C3S8 (P-1), at 1 GPa by r2SCAN+D3(BJ) → calculated Eg^dir 1.708 eV
BaCdAsF (P4/nmm), +1.5% uniaxial strain along [001], other dimensions held by HSE06 → calculated Eg^dir 1.733 eV, orientationally averaged effective hole mass (harmonic average) 0.415 m0
tungsten diselenide (WSe₂) (P-6m2), -3% biaxial strain in the (0001) plane by DD-RSH-CAM → calculated Eg^dir 2.413 eV [experimental value: unstrained WSe2 (2H, P63/mmc): smallest direct gap = 1.73 eV]
half-Heusler TiPtSn by HSE06 → calculated Eg^dir 2.211 eV
MgHg3Se4 (Pc) by HSE06 → calculated Eg^dir 0.623 eV
MgY2SiSe6 (R-3) by HSE06 → calculated Eg^dir 1.346 eV
ZnGa2SnN4 (Pm) by LDA → calculated Eg^dir 0.299 eV
C6H10O6 (C2), at 2 GPa by evGW0@r2SCAN → calculated Eg^dir 8.361 eV
BaBi₂HfO₆ (R3), +1.5% shear strain between [0001] and [1-100] by r2SCAN+rVV10 → calculated Eg^dir 3.446 eV
NaTaF6 (Fm-3m), +1% biaxial strain in the (111) plane by TM → calculated Eg^dir 6.541 eV
Zn₃Al₂S₅Se (R3), +3% biaxial strain in the (0001) plane, other dimensions held by HSE06 → calculated Eg^dir 3.138 eV, median photon energy of the optical transitions 7.541 eV, E_strained − E_unstrained 12.33 meV/atom, half-trace of the in-plane stress tensor (compression negative) 3.128 GPa
C₂₂H₁₂N₂O₂S (P-1), at 3 GPa by rVV10 → calculated Eg^dir 0.634 eV
Mg3TeSe2 (Immm) by HSE06 → calculated Eg^dir 1.542 eV, orientationally averaged effective hole mass (harmonic average) 0.461 m0
MgScNO (Pbcm), at 1.5 GPa by DD-r2SCANH → calculated Eg^dir 3.363 eV
ZnSc₂HfO₆ (P-6m2) by HSEsol → calculated Eg^dir 1.056 eV
NiGeO2 (P4/nmm) by HSE06 (remark: doubtful) → calculated Eg^dir 1.947 eV